Calculated properties

Nb<sub>7</sub>Ru(100) surface in I4/mmm, #139, 11.4 Å film
functional: PET-OMat-S (machine-learned potential)
surface energy: 2.19 J/m2

PtAu<sub>3</sub>(110) surface in P4/mmm, #123, 6.1 Å film
functional: EAM (force field)
surface energy: 0.68 J/m2